We ran r2SCAN meta-GGA on tin substituting for aluminum (Sn_{Al}) (site 1 of 2) in GaAl2Sb3 (P3m1, No. 156) (1 of 8 replaced) and found that its substitution energy is 1.22 eV.

When P substituting for O in rutile SnO2 (P42/mnm) (under +2% of biaxial strain in the (001) plane, 1 in 16) is calculated with SevenNet-0 (machine-learned potential), the substitution energy is 5.52 eV.

We ran DFT-LDA on germanium substituting for gallium (Ge_{Ga}) in cubic GaN (1 of 16 replaced) (remark: doubtful: it includes the strain energy of another functional's geometry) and found that its substitution energy is 2.01 eV.

When oxygen substituting for nitrogen (O_{N}) (site 8 of 8) in ordered Ge0.5Si2.5N4 (Pm, No. 6) (1 of 16 replaced) is calculated with GGA-PBE, the substitution energy is 0.82 eV.

When cobalt substituting for aluminum (Co_{Al}) in rhombohedral AlF3 (1 of 8 replaced) is calculated with GGA-PBEsol, the substitution energy is 7.96 eV.

We ran GGA-PBEsol on Ge substituting for In (4-fold site) in Ca2In2O5 (Ima2) (1 in 8) (remark: doubtful: it includes the strain energy of another functional's geometry) and found that its substitution energy is 0.23 eV.

When arsenic substituting for silicon (As_{Si}) (next to 4 Si) in Si3C (P-4m2, No. 115) (+1.2% biaxial strain in the (001) plane, 1/24 doping) is calculated with rev-vdW-DF2, the substitution energy is 0.01 eV.

We ran GGA-PBEsol on antimony substituting for ruthenium (Sb_{Ru}) in KLaRu2O6 (Amm2, No. 38) (1 of 6 replaced) and found that its substitution energy is -1.25 eV.

When tin substituting for indium (Sn_{In}) in MgIn2S4 (I4_1/amd, No. 141) (1 of 8 replaced) is calculated with r2SCAN meta-GGA (remark: doubtful: it includes the strain energy of another functional's geometry), the substitution energy is 1.28 eV.

We ran GGA-PBE on nitrogen substituting for oxygen (N_{O}) in Zn4SO3 (P-43m, No. 215) (1 of 12 replaced) (remark: doubtful) and found that its substitution energy is 4.25 eV.

When gold substituting for cadmium (Au_{Cd}) in a sheet of CdBr2 (1 of 12 replaced) is calculated with GGA-PBE, the substitution energy is 2.63 eV.

When tin substituting for arsenic (Sn_{As}) in ZB GaAs (1 of 16 replaced) is calculated with PET-OMat-S (machine-learned potential), the substitution energy is 1.36 eV.

When Si substituting for Ga in LiPdGaCl6 (P-31c) (1 in 4) is calculated with GGA-PBEsol, the substitution energy is -0.11 eV.

When iron substituting for manganese (Fe_{Mn}) in KLiMnO2 (C2/m, No. 12) (1 of 6 replaced) is calculated with DFT-LDA, the substitution energy is 0.42 eV.

We ran optB88-vdW on vanadium substituting for molybdenum (site 1 of 2) in CaPbMo2O8 (I-4, No. 82) (1 of 4 replaced) (remark: doubtful: it includes the strain energy of another functional's geometry) and found that its substitution energy is 0.52 eV.

When barium substituting for lanthanum (Ba_{La}) in rock-salt LaP (Fm-3m, No. 225) (1 of 16 replaced) is calculated with GGA-PBEsol, the substitution energy is 2.08 eV.

When tantalum substituting for zirconium (Ta_{Zr}) in Zr2TiSnN4Cl4 (Fmm2, No. 42) (1 of 6 replaced) is calculated with r2SCAN+D3(BJ) (remark: doubtful: it includes the strain energy of another functional's geometry), the substitution energy is 1.61 eV.

When tungsten substituting for zirconium (W_{Zr}) in A15 Zr3Sn (Pm-3n, No. 223) (1 of 24 replaced) is calculated with MACE-MPA-0 (machine-learned potential), the substitution energy is 0.97 eV.

When phosphorus substituting for carbon (P_{C}) in Si2CGe (R3m, No. 160) (1 of 7 replaced) is calculated with GGA-PBEsol (remark: doubtful), the substitution energy is -0.86 eV.

When tellurium substituting for sulfur (Te_{S}) (next to 3 Cd and 3 Zn) in MgCdZnS3 (P3m1, No. 156) (1 of 12 replaced) is calculated with GGA-PBE (remark: doubtful: it includes the strain energy of another functional's geometry), the substitution energy is 1.17 eV.

When silicon substituting for nitrogen (Si_{N}) (site 4 of 6) in GaSc2Al3N6 (Amm2, No. 38) (1 of 12 replaced) is calculated with SevenNet-0 (machine-learned potential), the substitution energy is 5.36 eV.

We ran DFT-LDA on lead substituting for aluminum (Pb_{Al}) in cubic Laves phase YAl2 (1 of 16 replaced) (remark: doubtful: it includes the strain energy of another functional's geometry) and found that its substitution energy is 0.60 eV.

When Al substituting for Sn (next to 4 Ge) in SnGeSi (P3m1) (1 in 8) is calculated with GGA-PBEsol (remark: doubtful), the substitution energy is -0.12 eV.

We ran rVV10 on silicon substituting for arsenic (Si_{As}) (site 2 of 2) in BiSbAs2O8 (Pm, No. 6) (1 of 6 replaced) (remark: doubtful) and found that its substitution energy is -3.29 eV.

We ran PET-OMat-S (machine-learned potential) on aluminum substituting for germanium (Al_{Ge}) in ordered TiSi0.75Ge0.25 (Fmmm, No. 69) (1 of 4 replaced) and found that its substitution energy is 0.04 eV.

We ran GGA-PBE on O substituting for N in ScAlN2 (R-3m) (1 in 14) (remark: doubtful) and found that its substitution energy is -2.42 eV.

When a substitutional niobium dopant (Nb_{W}) in W (Im-3m, No. 229) (1 of 32 replaced) is calculated with PET-OMat-S (machine-learned potential), the substitution energy is -0.29 eV.

When Si substituting for In (site 3 of 6) in In3As2Sb (Pm) (1 in 12) is calculated with MACE-MPA-0 (machine-learned potential), the substitution energy is 1.20 eV.

When selenium substituting for iodine (Se_{I}) in KI (Immm, No. 71) (-2.25% biaxial strain in the (110) plane, 1/16 doping) is calculated with GGA-PBEsol, the substitution energy is 2.70 eV.

When lithium substituting for magnesium (Li_{Mg}) in Mg3Ni3As4 (R3m, No. 160) (1 of 9 replaced) is calculated with GGA-PBEsol, the substitution energy is -0.15 eV.

We ran SCAN on cadmium substituting for mercury (Cd_{Hg}) (next to 4 Te) in Hg3STe2 (P3m1, No. 156) (1 of 12 replaced) (remark: doubtful: it includes the strain energy of another functional's geometry) and found that its substitution energy is -0.60 eV.

When Nb substituting for Mo in TaMoS4 (P-6m2) (1 in 4) is calculated with PET-OMat-S (machine-learned potential) (remark: doubtful: it includes the strain energy of another functional's geometry), the substitution energy is -0.67 eV.